Simulation summary

LiBeAs (space group P63mc) by HSE12 -> calculated bandgap 2.18 eV
Sr4Sb2O (space group I4mm), -1.2% biaxial strain in the (001) plane by DD-RSH-CAM -> calculated bandgap 1.80 eV
cubic MnRh (space group Pm-3m, cubic) by r2SCAN+SOC -> calculated bandgap 0.00 eV
cubic SnNi$_{4}$SiO$_{8}$ (space group F-43m, cubic), pressurized to 4 GPa by HSE -> calculated bandgap 3.52 eV